At the r²SCAN level, face-centred cubic copper (100) surface beneath a thin melt-quenched ruthenium layer (overlayer of 30 atoms/nm², configurational average (n = 2), 102 Å² surface supercell) (remark: a learned potential made the layer) shows an average Cu–Ru bond length between deposited atoms and the substrate of 2.75 angstrom.